Simulation summary

[rev-vdW-DF2] rhombohedral S [R-3], -2.25% biaxial strain in the (11-20) plane: energy at which optical absorption first reaches 10 per micrometre = 2.583 eV, reflectivity at 589 nm = 29.44 %, index of refraction at 589 nm = 3.369, k at 589 nm = 0.091, index of refraction at 193 nm = 1.757, k at 193 nm = 0.619 [experiment: unstrained S (α, orthorhombic, Fddd): refractive index = 2.0377 (at 589 nm, orthorhombic)]
[GGA-PBEsol] double perovskite Ba2MnWO6 (remark: not the ground state): V/N = 13.5 Å³/atom